formula	space group	case	method	result
Pb<sub>2</sub>Cd<sub>2</sub>SnSe<sub>5</sub>	P-1	pressurized to 1 GPa	r²SCAN	longest distance from Sn to its first shell of neighbours 3.079 Å; change in volume -1.681 %
ZnSnSCl<sub>2</sub>	Cmcm	ε_[001] = +1.6%, uniaxial	r2SCAN+rVV10	longest distance from Sn to its first shell of neighbours 2.847 Å; mean transverse strain -0.506 %
Pb3SnS4	Pmm2	-2.4% uniaxial strain along [010]	rev-vdW-DF2	longest distance from Sn to its first shell of neighbours 3.233 Å; mean transverse strain 0.803 %
Sn2SiGe5C2	Cm	+2% biaxial strain in the (001) plane	r²SCAN	longest distance from Sn to its first shell of neighbours 2.666 Å; strain normal to the (001) plane -1.273 %